crystal  space group  method  remark  energy of mixing from MnCo and MnNi in the Pmma structure [meV/atom]
Mn2CoNi  C2/m  BLYP  doubtful: it includes the strain energy of another functional's geometry  14.55